{"formula": "Fe2SSe", "sg": "P21/m", "case": "sheet, 2 layers", "xc": "rVV10", "remark": "doubtful", "energy of cleavage [J/m^2]": 0.48}